When Nb2VC2 (C2/m) is calculated with r²SCAN, the color coordinate L* is 76, the colour parameter a* is 2, the CIE b* is 1 and the C*_ab is 2.

We ran r2SCAN+rVV10 on K2CaCu2Br6 (C2/m, no. 12) and found that its calculated bandgap energy is 2.44 eV.

We ran r2SCAN+rVV10 on LaSnSb2 (P4/nmm) and found that its color coordinate L* is 80, its colour parameter a* is 4, its CIE b* is -2 and its C*_ab is 4.

We ran HSE06 + SOC on BaPdZrS3 (P2_1/m, no. 11) and found that its electron effective mass along the lightest direction is 0.31 m0, its conduction-band effective mass along the heaviest axis is 1.0 m0, its electron effective mass m_n* (density of states) is 0.50 m0, its CB effective density of states at 300 K is 9e+18 cm^-3, its hole mass is 1.1 m0 and its effective mass of holes m_h along the lowest-mass direction is 0.46 m0.

We ran r2SCAN+rVV10 on Zr2TiSe6 (C2/m) and found that its m_h* (26° from c*) is 0.31 m0, its hole eff. mass (b direction) is 0.34 m0 and its hole effective mass m_h* at 2° to the [10−1] axis is 0.46 m0.

We ran r²SCAN on NiAuF (Pmn2_1, no. 31) and found that its elastic stiffness constant C44 is 61.5 GPa, its elastic stiffness constant C55 is 21.7 GPa and its elastic stiffness constant C66 is 28.4 GPa.

We ran r2SCAN+rVV10 on C10H12S4 (P-1) and found that its elastic stiffness constant C45 is -1.2 GPa, its elastic stiffness constant C46 is 1.7 GPa and its elastic stiffness constant C56 is -5.5 GPa.

When Mg2MnNi2 (Immm) is calculated with r²SCAN, the total magnetic moment per atom is 0.83 Bohr magnetons per atom.

When Tl3Zn2VF9 (P-3m1, no. 164) is calculated with r2SCAN+U, the number of 3d electrons per vanadium atom in filled states is 3.4, the barycentre of the filled part of the V 3d band referenced to the valence band edge E_v is -0.63 eV, the number of 2p electrons per fluorine atom in filled states is 5.7 and the barycentre of the filled part of the F 2p band referenced to the valence band edge E_v is -5.80 eV.

We ran r²SCAN on La8Ir4In (C2/m) and found that its density of states at the Fermi energy including spin-orbit interaction is 0.82 per eV per atom.

When KCo2ScCl8 (C2/m, no. 12) is calculated with r2SCAN+U+rVV10, the energy above the convex hull is 77 meV atom⁻¹ and the calculated density is 2.57 g cm⁻³.

We ran r2SCAN+rVV10 on Al(OH)2Br·2H2O (C2/c) and found that its Br quadrupolar coupling constant C_Q (absolute value) is 22.4 MHz and its position of the highest-frequency peak in the bromine NQR spectrum is 12.3 MHz.

When TiFeRh2 (P4/mmm, no. 123) is calculated with r²SCAN, the average Bader volume per Ti atom is 9.0 Å^3, the average Bader volume per Fe atom is 11.1 Å^3 and the average Bader volume per Rh atom is 17.5 Å^3.

When CsFe2P5O16 (Pc) is calculated with r2SCAN+U, the atomic volume is 14.2 Å³ per atom.

When Ba2SrSc2O6 (I4/mmm, no. 139) is calculated with r²SCAN, the elastic stiffness constant C11 is 179 GPa, the elastic stiffness constant C12 is 102 GPa, the elastic stiffness constant C13 is 58.4 GPa, the elastic stiffness constant C33 is 167 GPa, the elastic stiffness constant C44 is 42.1 GPa and the elastic stiffness constant C66 is 93.1 GPa.

When W2Rh3Zn (P4/mmm, no. 123) is calculated with r²SCAN, the imaginary part of the dielectric constant due to interband transitions at 3 eV is 22 and the imaginary part of the dielectric constant due to interband transitions at 5 eV is 13.